First-principles data

tantala (Ta2O5) [No. 65], (110) surface, slab thickness = 7.4 Å by GGA-PBE (remark: doubtful: it includes the strain energy of another functional's geometry) => surface energy per unit area 0.56 J/m²
HfTiN (100) [No. 65], slab thickness = 13.9 Å by r²SCAN (remark: doubtful: it includes the strain energy of another functional's geometry) => surface energy per unit area 2.22 J/m²
TlYS2 [R-3m], (11-20) surface, 7.9 Å film by SevenNet-0 (machine-learned potential) => surface energy per unit area 0.59 J/m²
indium monoselenide (InSe) [No. 58], (010) surface, slab thickness = 11.1 Å by MACE-MPA-0+D3(BJ) (machine-learned potential) => surface energy per unit area 0.64 J/m²
Ca4PAsI2 [C2/m], (010) surface, 10.9 Å film by GGA-PBE => surface energy per unit area 0.67 J/m²
2H-aluminum nitride (11-20), slab thickness = 9.3 Å by GGA-PBEsol => surface energy per unit area 2.43 J/m²
L1₁-ordered PtCu (10-10), slab thickness = 4.7 Å by GGA-PBE => surface energy per unit area 1.78 J/m²
TaWN2 (100) [No. 44], slab thickness = 7.2 Å by PET-OMat-S (machine-learned potential) => surface energy per unit area 2.17 J/m²
Ge4SSeTe2 (010) [No. 8], slab thickness = 6.0 Å by GGA-PBEsol => surface energy per unit area 0.42 J/m²
MgCdZn2S4 (11-20) [No. 156], slab thickness = 9.8 Å by PET-OMat-S (machine-learned potential) => surface energy per unit area 0.35 J/m²
BaMnGe (100) [No. 129], slab thickness = 5.9 Å by SevenNet-l3i5 (machine-learned potential) => surface energy per unit area 0.44 J/m²
wurtzite indium(III) phosphide (10-10), slab thickness = 10.7 Å by PET-OMat-S (machine-learned potential) => surface energy per unit area 0.51 J/m² [experiment: InP (F-43m): surface energy = 0.86 J/m² (single crystal, (110) face, indentation bend fracture)]